crystal & system & method & remark & result \\
\hline
the gas-phase reaction Hf(N(CH3)2)4 + SiH3NHSiH3 → Hf(N(SiH3)2)(N(CH3)2)3 + HN(CH3)2 & second reactant: a molecular model of an imide bridge; surface modeled: silicon nitride & ωB97X-D3(BJ) & - & d(Hf–N) of the new bond in the first product 2.09 Å; Mayer bond order of the first product's new hafnium–nitrogen bond 0.88; charge on Hf in the first product from Hirshfeld population analysis 0.72 e; r_H–N (new bond in product 2) 1.01 Å; BO_Mayer(H–N) of the new bond in product 2 0.98 \\
reactant complex of the gas-phase reaction Hf(N(CH3)2)3Cp + SiH3NHSiH3 → Hf(N(SiH3)2)(N(CH3)2)2Cp + HN(CH3)2 & singlet; second reactant: a molecular model of an imide bridge; surface modeled: silicon nitride & ωB97X-D3(BJ) & - & interatomic distance R(Hf-N) for the bond cleaved during the reaction 2.08 Å; Mayer bond order (MBO) of the Hf–N bond cleaved during the reaction 0.88; interatomic distance R(H-N) for the bond cleaved during the reaction 1.02 Å; Mayer bond order (MBO) of the H–N bond cleaved during the reaction 0.82; Hf–N separation for the bond created by the reaction 3.89 Å; Mayer bond order of the Hf–N bond formed in the reaction 0.04 \\
gas-phase reaction HfCl4 + Si(NH2)4 → Hf(NHSi(NH2)3)Cl3 + HCl & second reactant: a molecular model of an amino group; surface modeled: silicon nitride & ωB97X-D3(BJ) & the new group bends back onto the metal, which a surface may not allow & d(Hf–N) of the new bond in the first product 2.04 Å; Mayer bond order of the first product's new hafnium–nitrogen bond 1.06; charge on Hf in the first product from Hirshfeld population analysis 0.63 e \\
the gas-phase reaction Hf(MeCp)2(CH3)2 + SiH3NHSiH3 → Hf(N(SiH3)2)(MeCp)2(CH3) + CH4 & second reactant: a molecular model of an imide bridge; surface modeled: silicon nitride & ωB97X-D3(BJ) & - & d(Hf–N) of the new bond in the first product 2.10 Å; Mayer bond order of the first product's new hafnium–nitrogen bond 0.83; charge on Hf in the first product from Hirshfeld population analysis 0.57 e; r_H–C (new bond in product 2) 1.10 Å; BO_Mayer(H–C) of the new bond in product 2 1.00 \\
gaseous Hf(NCO)3 & name: tris(isocyanato)hafnium & ωB97X-D3(BJ) & - & Hf–N interatomic distance (central atom to ligand) 2.035 Å; N–Hf–N angle 120 ° \\
product complex of the gas-phase reaction Hf(N(CH3)2)3Cp + Si(NH2)4 → Hf(NHSi(NH2)3)(N(CH3)2)2Cp + HN(CH3)2 & singlet; second reactant: a molecular model of an amino group; surface modeled: silicon nitride & ωB97X-D3(BJ) & - & interatomic distance R(Hf-N) for the bond cleaved during the reaction 2.51 Å; Mayer bond order (MBO) of the Hf–N bond cleaved during the reaction 0.32; interatomic distance R(H-N) for the bond cleaved during the reaction 2.70 Å; Mayer bond order (MBO) of the H–N bond cleaved during the reaction 0.00; Hf–N separation for the bond created by the reaction 2.12 Å; Mayer bond order of the Hf–N bond formed in the reaction 0.98 \\
first transition state in the aqueous cleavage of the Hf-N bond of Hf(NH2)3-NHHf(NH2)3 (a cluster model of a nitrogen-rich nitride of Hf) by H2O2 (keeping its O-O bond) & 3 further explicit waters, etchant at 1 mol/L, a path on which the metal first binds the new group; at this point: Hf-O forms & B3LYP-D4/C-PCM & - & Hf(central)–N(leaving) bond length 2.272 Å; magnitude of the imaginary frequency ν‡ 76 cm-1; forming Hf–O bond distance 3.346 Å; bond angle between the attacking and departing groups 94 ° \\
the gas-phase reaction Hf(CH3O)3Cp + Si(NH2)4 → Hf(CH3O)2(NH2)Cp + Si(NH2)3(OCH3) & second reactant: a molecular model of an amino group; surface modeled: silicon nitride & ωB97X-D3(BJ) & - & d(Hf–N) of the new bond in the first product 2.06 Å; Mayer bond order of the first product's new hafnium–nitrogen bond 1.08; charge on Hf in the first product from Hirshfeld population analysis 0.69 e; r_Si–O (new bond in product 2) 1.65 Å; BO_Mayer(Si–O) of the new bond in product 2 1.14; Si Hirshfeld charge (product 2) 0.49 e \\